DFT results

compound & space group & system & theory & remark & result & lab value \\
\hline
TaSnTe4 & - & 2D sheet & PW91 & doubtful & density of states within about 0.2 eV of the Fermi energy 0.368 states/eV per atom & - \\
ordered Ta2.5Nb0.5Sb & P-4m2 & +1% (001) biaxial strain & DFT (PBE) & - & density of states within about 0.2 eV of the Fermi energy 0.398 states/eV per atom; energy relative to the unstrained structure 4.387 meV atom⁻¹; average in-plane normal stress (+ tensile, − compressive) 3.802 GPa & - \\
face-centered cubic platinum & - & - & rev-vdW-DF2 & - & density of states within about 0.2 eV of the Fermi energy 1.845 states/eV per atom; average Fermi velocity 4.160 10⁵ m/s; polycrystalline shear modulus in the Voigt-Reuss-Hill approximation 65.27 GPa; VRH Young's modulus 180.9 GPa; elastic stiffness coefficient c11 330.0 GPa; elastic stiffness coefficient c12 232.7 GPa & shear modulus 61 GPa (fcc, commercial purity), Young's modulus 165 GPa (298 K), C11 346 GPa (single crystal), C12 251 GPa (cubic, single crystal, 298 K) \\
BiTi2SbO6 & Cm & - & vdW-DF & - & density of states within about 0.2 eV of the Fermi energy 0.365 states/eV per atom; spin polarization around the Fermi energy 55.29 %; largest on-site spin moment 0.668 μ_B & - \\
InBPAs & P-4m2 & - & r2SCAN+SOC & doubtful & density of states within about 0.2 eV of the Fermi energy 0.051 states/eV per atom & - \\
PdMn & Pm-3m & lattice parameters set to NiMn values & revPBE & - & density of states within about 0.2 eV of the Fermi energy 0.633 states/eV per atom; average Fermi velocity 5.341 10⁵ m/s; spin polarization around the Fermi energy -45.63 %; largest on-site spin moment 3.761 μ_B & unstrained PdMn (P4/mmm): ordered moment 4.4 μB (for Mn, neutron diffraction) \\
ReSSe & - & 2D sheet, lattice parameters set to WSSe values & DFT-LDA & - & density of states within about 0.2 eV of the Fermi energy 0.366 states/eV per atom & - \\
AgSn & Pm-3m & - & r2SCAN meta-GGA & - & density of states within about 0.2 eV of the Fermi energy 0.333 states/eV per atom; average Fermi velocity 12.81 10⁵ m/s & - \\